* osbornite (titanium nitride), neutral vacant nitrogen site (Va_N): r2SCAN with the RPA's correction energy of a vacancy of the most electronegative element with the RPA's correction 2.84 eV